Calculated properties

Formula  System  Theory  Remark  Thermochemical threshold at 0 K [eV]
gas-phase dissociative ionization e⁻ + MeNHNH2 → NHMe⁺ (rearranged) + NH2 + 2 e⁻  parent molecule: methylhydrazine  B2GP-PLYP-D3(BJ)//ωB97X-D3(BJ)  this method's mean absolute error is over its lab check's limit  8.54
gas-phase dissociative ionization e⁻ + GeH2(iPr) → GeH2 + iPr⁺ + 2 e⁻  -  ωB97M-V//ωB97X-D3(BJ)  not checked against measurements  9.03
the gas-phase dissociative ionization e⁻ + InMe3 → InMe2 + CH3⁺ + 2 e⁻  -  CCSD(T)//ωB97X-D3(BJ)  not checked against measurements  12.52
gas-phase dissociative ionization e⁻ + InMe2(NSi2H6) → InMe(NSi2H6) + CH3⁺ + 2 e⁻  -  r2SCAN-D4//ωB97X-D3(BJ)  not checked against measurements  12.55
electron-attachment-induced CHF loss from gas-phase CH$_{2}$FCHF giving CH$_{2}$F⁻  parent molecule: 1,2-difluoroethyl radical  r2SCAN-D4//ωB97X-D3(BJ)  not checked against measurements  3.88
loss of neutral Ru(OAc) on electron ionization of gaseous Ru(OAc)$_{2}$ to leave a rearranged OAc⁺ cation and 2 free electrons  -  ωB97M-V//ωB97X-D3(BJ)  not checked against measurements  12.16
the gas-phase ion-pair formation e⁻ + Pd(PF3) → Pd⁺ + PF3⁻ + e⁻  -  B2GP-PLYP-D3(BJ)//ωB97X-D3(BJ)  not checked against measurements  10.77
the gas-phase ion-pair formation e⁻ + MoCl3(PMe3)2 → MoCl3(PMe3)⁻ + PMe3⁺ + e⁻  -  ωB97M-V//ωB97X-D3(BJ)  not checked against measurements  7.03
gas-phase dissociative ionization e⁻ + Ta(NtBu)Br2 → Ta(NtBu)Br + Br⁺ + 2 e⁻  -  B2GP-PLYP-D3(BJ)//ωB97X-D3(BJ)  not checked against measurements; a ground state's spin is unsure  16.42
gas-phase dissociative electron attachment e⁻ + SiF2(OEt) → SiF(OEt) + F⁻  -  r2SCAN-D4//ωB97X-D3(BJ)  not checked against measurements  1.48
gas-phase dissociative electron attachment e⁻ + SeH(OMe) → Se(OMe) + H⁻  -  ωB97M-V//ωB97X-D3(BJ)  not checked against measurements  2.16
the gas-phase ion-pair formation e⁻ + MoO2(OH) → MoO2⁺ + OH⁻ + e⁻  -  B2GP-PLYP-D3(BJ)//ωB97X-D3(BJ)  not checked against measurements; spin-contaminated  11.77
electron-impact fragmentation of AlHFCl gas into the cation AlFCl⁺ and the atomic anion H⁻  -  r2SCAN-D4//ωB97X-D3(BJ)  not checked against measurements  11.08
gas-phase dissociative electron attachment e⁻ + iPrCpH → iPrCp⁻ + H  parent molecule: 1-isopropylcyclopentadiene  B2GP-PLYP-D3(BJ)//ωB97X-D3(BJ)  not checked against measurements  1.59
dissociative electron attachment to gas-phase MoOClBr yielding Cl⁻ and MoOBr  -  CCSD(T)//ωB97X-D3(BJ)  not checked against measurements; some of this molecule's thresholds have a large triples correction  0.84
dissociative electron ionisation of an isolated SbH$_{2}$(NCO) molecule giving neutral SbH(NCO), H⁺ and 2 outgoing electrons  -  CCSD(T)//ωB97X-D3(BJ)  not checked against measurements  16.31
gas-phase dissociative electron attachment e⁻ + Ru(allyl)Cl(CO) → RuCl(CO) + allyl⁻  -  PBE0-D3(BJ)//ωB97X-D3(BJ)  not checked against measurements; a ground state's spin is unsure  2.79
the gas-phase dissociative electron attachment e⁻ + AlH2Et → AlH2⁻ + C2H5  -  CCSD(T)//ωB97X-D3(BJ)  not checked against measurements  2.14
the gas-phase dissociative electron attachment e⁻ + Hdmae → CH2NMe2 + CH2OH⁻  parent molecule: 2-dimethylaminoethanol  CCSD(T)//ωB97X-D3(BJ)  not checked against measurements  3.61
dissociative electron attachment to gas-phase PH$_{2}$I yielding I⁻ and PH$_{2}$  -  CCSD(T)//ωB97X-D3(BJ)  not checked against measurements  -0.88
the gas-phase dissociative electron attachment e⁻ + InMe3(PH3) → InMe3⁻ + PH3  -  PBE0-D3(BJ)//ωB97X-D3(BJ)  not checked against measurements  0.09
the gas-phase dissociative electron attachment e⁻ + SiHMe3 → SiHMe2 + CH3⁻  -  CCSD(T)//ωB97X-D3(BJ)  not checked against measurements  3.82
the gas-phase ion-pair formation e⁻ + Sb(vinyl) → Sb⁻ + C2H3⁺ + e⁻  -  r2SCAN-D4//ωB97X-D3(BJ)  not checked against measurements  10.08
gas-phase dissociative ionization e⁻ + Ge(NMe2)4 → Ge(NMe2)3 + NMe2⁺ + 2 e⁻  -  PBE0-D3(BJ)//ωB97X-D3(BJ)  not checked against measurements; a ground state's spin is unsure; the ion is taken intact, though it has a lower isomer  11.59